First-principles data

compound & symmetry & case & theory & surface energy per unit area [J/m2] \\
\hline
MnNi2Ge2(001) surface & Cmcm & 14.9 Å film & PBE & 0.86 \\